Computed values

Task: estimate the r2SCAN+rVV10 result for a single Fe adatom at a close-packed step of Pt(100).
Answer: nearest-neighbour distance to Pt at the foot of the step 2.46 Å, AIM atomic charge at the step's foot 0.91 e and magnitude of the Hirshfeld-partitioned spin moment at the step foot 3.67 μB